[r2SCAN with HSE06 band edges] AlGaAs2(001)–CaSi interface (remark: this method failed a lab check: a barrier's change between two contacts on one III–V crystal; this method failed a lab check: a barrier's change between two nitrides or other such compounds on Si or Ge): Schottky barrier Φn = 0.78 eV, Schottky barrier Φp = 0.96 eV
[r2SCAN+rVV10 with HSE06 band edges] TaB2(10-11) deposited on cubic GeTe(100) (remark: this method failed a lab check: a barrier's change between two metals on one substrate): Schottky barrier Φn = 0.37 eV, Schottky barrier Φp = -0.09 eV
[r2SCAN with HSE06 band edges] SiGe(110)–Ti3Pd5 interface (remark: this method failed its lab check): Schottky barrier Φn = 0.63 eV, Schottky barrier Φp = 0.40 eV
[r2SCAN+rVV10 with HSE06 band edges] NbC(100) contact to 1L-PtSe2 (remark: this method failed a lab check: a barrier's change between two contacts, against spectra): Schottky barrier Φn = 0.549 eV, Schottky barrier Φp = 1.193 eV
[r2SCAN with HSE06 band edges] diamond(100)–Ta3Sb interface (remark: this method failed its lab check): Schottky barrier Φn = 3.78 eV, Schottky barrier Φp = 1.51 eV
[r2SCAN+rVV10 with HSE06 band edges] Ag(001) on Sr2TiO4(001) (K2NiF4 structure): Schottky barrier Φn = 1.19 eV
[r2SCAN with hybrid band edges] amorphous Ta0.7La0.3O1.6N0.4 on GaN (remark: a learned potential made the glass; this method failed a lab check: barrier for electrons): conduction band offset (insulator relative to the semiconductor) = 0.973 eV
[r2SCAN+rVV10 with HSE06 band edges] Ag(001)–MgGa2O4(001) (spinel structure) interface: Schottky barrier Φn = 0.93 eV
[r2SCAN+rVV10 with HSE06 band edges] Re(0001)–MgTiO3(0001) (ilmenite structure) interface: Schottky barrier Φn = 1.11 eV
[r2SCAN+rVV10 with HSE06 band edges] ZrH2(101) deposited on Ba4As2O(101) (remark: this method failed a lab check: a barrier's change between two metals on one substrate): Schottky barrier Φn = -0.07 eV, Schottky barrier Φp = 1.20 eV
[r2SCAN with HSE06 band edges] GaN(000-1)–MnB interface (remark: this method failed its lab check): Schottky barrier Φn = 0.68 eV, Schottky barrier Φp = 2.47 eV
[r2SCAN with HSE06 band edges] c-BN(110)–TaNi3 interface (remark: this method failed its lab check): Schottky barrier Φn = 3.08 eV, Schottky barrier Φp = 2.70 eV
[r2SCAN+rVV10 with HSE06 band edges] Ti(0001)–MgO(001) (rock salt structure) interface: Schottky barrier Φn = 1.96 eV
[r2SCAN with HSE06 band edges] YCu2 on ZnO(0001) (remark: this method failed its lab check): Schottky barrier Φn = -1.06 eV, Schottky barrier Φp = 3.56 eV
[r2SCAN with HSE06 band edges] Si(100)–Ta5As4 interface (remark: this method failed its lab check): Schottky barrier Φn = 0.59 eV, Schottky barrier Φp = 0.53 eV
[r2SCAN+rVV10 with HSE06 band edges] VIr3(110) deposited on tetragonal PbTiO3(100) (remark: this method failed a lab check: a barrier's change between two metals on one substrate): Schottky barrier Φn = 0.92 eV, Schottky barrier Φp = 1.93 eV
[r2SCAN+rVV10 with HSE06 band edges] MgAu(110) deposited on WSe2(0001) (remark: this method failed a lab check: a barrier's change between two metals on one substrate): Schottky barrier Φn = 0.41 eV, Schottky barrier Φp = 1.01 eV
[r2SCAN with HSE06 band edges] Pd3B on GaP(001) (remark: this method failed its lab check): Schottky barrier Φn = 1.36 eV, Schottky barrier Φp = 0.87 eV
[r2SCAN+rVV10 with HSE06 band edges] BaMoO3(110) deposited on BP(110) (remark: this method failed a lab check: a barrier's change between two metals on one substrate): Schottky barrier Φn = 1.33 eV, Schottky barrier Φp = 0.62 eV
[r2SCAN+rVV10 with HSE06 band edges] Na(110) deposited on GaAs(110) (remark: this method failed a lab check: a barrier's change between two metals on one substrate): Schottky barrier Φn = 1.03 eV, Schottky barrier Φp = 0.28 eV
[r2SCAN+rVV10 with HSE06 band edges] P4/mmm NbRu(101) on Pm-3m BaZrO3(100) (remark: this method failed a lab check: a barrier's change between two metals on one substrate): Schottky barrier Φn = 0.90 eV, Schottky barrier Φp = 3.78 eV
[r2SCAN+rVV10 with HSE06 band edges] IrSi(101) deposited on rhombohedral LaAlO3(11-20) (remark: this method failed a lab check: a barrier's change between two metals on one substrate): Schottky barrier Φn = 1.14 eV, Schottky barrier Φp = 4.10 eV
[r2SCAN+rVV10 with HSE06 band edges] AuSn(10-10) deposited on VFeSb(100) (remark: this method failed a lab check: a barrier's change between two metals on one substrate): Schottky barrier Φn = 0.64 eV, Schottky barrier Φp = 0.81 eV
[r2SCAN with HSE06 band edges] Si(111)–V3Si interface, with segregated Pt (remark: this method failed its lab check): Schottky barrier Φn = 0.63 eV, Schottky barrier Φp = 0.49 eV
[r2SCAN with HSE06 band edges] ScPd3 on 3C-SiC(110) (remark: this method failed its lab check): Schottky barrier Φn = 0.63 eV, Schottky barrier Φp = 1.59 eV
[DFT-HSE06] interfacial arsenic impurity on silicon lattice sites, TiSi(111) on Si(001), incorporated dose: 1.12x10^14 at/cm2 (remark: an idealized interface; the same calculation in r2SCAN failed its lab check): electron Schottky barrier height = 0.50 eV, valence-band Schottky barrier = 0.65 eV
[r2SCAN+rVV10 with HSE06 band edges] Cu(001) on ZrO2(110) (polar orthorhombic hafnia structure): Schottky barrier Φn = 2.13 eV; vs experiment: Cu on ZrO2: Schottky barrier for electrons = 3.25 eV (ALD film on (100) Si, internal photoemission)
[r2SCAN with HSE06 band edges] 6H-SiC(0001)–RhAs interface (remark: this method failed its lab check): Schottky barrier Φn = 1.04 eV, Schottky barrier Φp = 1.87 eV
[r2SCAN+rVV10 with HSE06 band edges] Ag(110) contact to 1L-MoSe2 (remark: this method failed a lab check: a barrier's change between two contacts, against spectra): Schottky barrier Φn = 0.436 eV, Schottky barrier Φp = 1.369 eV
[r2SCAN+rVV10 with HSE06 band edges] SrTl(111) deposited on Ge2As2Te5(0001) (remark: this method failed a lab check: a barrier's change between two metals on one substrate): Schottky barrier Φn = 0.09 eV, Schottky barrier Φp = 0.36 eV
[r2SCAN with HSE06 band edges] α-Ga2O3(0001)–TiZn2 interface (remark: this method failed its lab check): Schottky barrier Φn = 0.18 eV, Schottky barrier Φp = 4.44 eV
[r2SCAN with HSE06 band edges] VPd2 on ZnO(000-1) (remark: this method failed its lab check): Schottky barrier Φn = -0.08 eV, Schottky barrier Φp = 2.58 eV